DFT results

When hexagonal HfSi₂ [No. 181] is calculated with SCAN+rVV10, the D(E) averaged from about 0.2 eV below to about 0.2 eV above E_F is 0.333 states/eV per atom. When DyAg3Ga2 [P6/mmm] (on the lattice of DyCu3Ga2) is calculated with LDA+U (remark: doubtful: the cells may be in different spin or electronic states, so their differences needn't come from the stated change), the D(E) averaged from about 0.2 eV below to about 0.2 eV above E_F is 0.441 states/eV per atom, the electron spin polarization in an energy window around E_F is 7.30 % and the maximum spin magnetic moment on a single atom is 5.084 Bohr magnetons. We ran TM on Ti2Zr4B3C [C2] (on the lattice of Hf2Zr4B3C) and found that its D(E) averaged from about 0.2 eV below to about 0.2 eV above E_F is 0.593 states/eV per atom. When CaPtZnAl2 [I4mm] is calculated with AM05+SOC, the D(E) averaged from about 0.2 eV below to about 0.2 eV above E_F is 0.489 states/eV per atom. We ran r²SCAN+SOC on monoclinic HfNiTi₂Si₄ [No. 6] and found that its D(E) averaged from about 0.2 eV below to about 0.2 eV above E_F is 0.537 states/eV per atom. When tetragonal LaCoP [No. 109] (+1.6% (001) biaxial strain) is calculated with HSE06, the D(E) averaged from about 0.2 eV below to about 0.2 eV above E_F is 0.558 states/eV per atom, the strain energy is 6.037 meV/atom and the average of the two in-plane principal stresses (tension taken as positive) is 3.058 GPa. When cubic NbNi₃ [No. 221] is calculated with optPBE-vdW, the D(E) averaged from about 0.2 eV below to about 0.2 eV above E_F is 1.943 states/eV per atom, the mean Fermi speed is 1.478 10⁵ m/s, the electron spin polarization in an energy window around E_F is 27.39 % and the maximum spin magnetic moment on a single atom is 0.241 Bohr magnetons. When rhombohedral TiNbC [No. 160] is calculated with LAK, the D(E) averaged from about 0.2 eV below to about 0.2 eV above E_F is 0.661 states/eV per atom and the mean Fermi speed is 3.669 10⁵ m/s. We ran PBEsol+SOC on tetragonal Ta₂WV [No. 123] and found that its D(E) averaged from about 0.2 eV below to about 0.2 eV above E_F is 1.258 states/eV per atom and its mean Fermi speed is 4.512 10⁵ m/s. When tetragonal Lu₂PdAg [No. 123] (ε_[110] = +0.5%, uniaxial) is calculated with LDA (remark: doubtful), the D(E) averaged from about 0.2 eV below to about 0.2 eV above E_F is 0.579 states/eV per atom and the mean Fermi speed is 6.466 10⁵ m/s. When tetragonal Nb₂MoRu₄Cu [No. 123] is calculated with PBEsol, the D(E) averaged from about 0.2 eV below to about 0.2 eV above E_F is 0.622 states/eV per atom, the isotropic shear modulus μ (Hill approximation) is 67.47 GPa, the Hill-averaged Young's modulus is 186.5 GPa, the elastic modulus C11 is 400.4 GPa, the elastic modulus C12 is 141.8 GPa and the elastic modulus C13 is 244.6 GPa. When SrZn2GeP [I4mm] is calculated with r2SCAN, the D(E) averaged from about 0.2 eV below to about 0.2 eV above E_F is 0.185 states/eV per atom, the direction-averaged ω_p is 4.131 eV, the Drude ħω_p (ab-plane component) is 5.010 eV, the ħω_p,c is 0.999 eV, the mean ρ_0 × λ over crystal directions is 27.29 10⁻¹⁶ Ω m² and the resistivity–mean free path product in the basal plane is 18.90 10⁻¹⁶ Ω m². When MAX-phase Ti₂AlN (ε_[1-100] = +2%, uniaxial) is calculated with HLE17, the D(E) averaged from about 0.2 eV below to about 0.2 eV above E_F is 0.534 states/eV per atom. When trigonal HfSnTe₄ [No. 156] is calculated with vdW-DF3-opt1, the D(E) averaged from about 0.2 eV below to about 0.2 eV above E_F is 0.386 states/eV per atom. When tetragonal BaRuN [No. 131] is calculated with optB86b-vdW, the D(E) averaged from about 0.2 eV below to about 0.2 eV above E_F is 0.487 states/eV per atom. When tetragonal HfGaS [No. 129] is calculated with HSEsol+SOC, the D(E) averaged from about 0.2 eV below to about 0.2 eV above E_F is 0.247 states/eV per atom. When L10 PtPd [No. 123] is calculated with r2SCAN, the D(E) averaged from about 0.2 eV below to about 0.2 eV above E_F is 1.771 states/eV per atom, the mean Fermi speed is 3.370 10⁵ m/s, the direction-averaged ω_p is 7.688 eV, the Drude ħω_p (ab-plane component) is 7.810 eV, the ħω_p,c is 7.438 eV and the mean ρ_0 × λ over crystal directions is 4.341 10⁻¹⁶ Ω m². When Hf₂AlC MAX phase is calculated with TM, the D(E) averaged from about 0.2 eV below to about 0.2 eV above E_F is 0.285 states/eV per atom. When trigonal Hf₂Ti₂O [No. 164] (in the Hf₂Zr₂O lattice) is calculated with HSE06, the D(E) averaged from about 0.2 eV below to about 0.2 eV above E_F is 0.638 states/eV per atom. When tetragonal Nb₂VRh [No. 123] (+3% (001) biaxial strain) is calculated with PBEsol, the D(E) averaged from about 0.2 eV below to about 0.2 eV above E_F is 0.928 states/eV per atom, the mean Fermi speed is 2.981 10⁵ m/s, the strain energy is 26.20 meV/atom and the average of the two in-plane principal stresses (tension taken as positive) is 8.743 GPa. When RbSi [P3m1] is calculated with r²SCAN+D3(BJ), the D(E) averaged from about 0.2 eV below to about 0.2 eV above E_F is 0.333 states/eV per atom. When cubic Rb₂NbCl₆ [No. 225] is calculated with WC, the D(E) averaged from about 0.2 eV below to about 0.2 eV above E_F is 1.148 states/eV per atom. When tetragonal ordered AgIn₂.₅Al₀.₅ [No. 139] is calculated with r²SCAN+SOC, the D(E) averaged from about 0.2 eV below to about 0.2 eV above E_F is 0.442 states/eV per atom. We ran PBEsol on monoclinic Mo₂TaVC₂ [No. 8] (in the Ti₂TaVC₂ lattice) and found that its D(E) averaged from about 0.2 eV below to about 0.2 eV above E_F is 0.647 states/eV per atom, its direction-averaged ω_p is 4.295 eV and its mean ρ_0 × λ over crystal directions is 11.12 10⁻¹⁶ Ω m².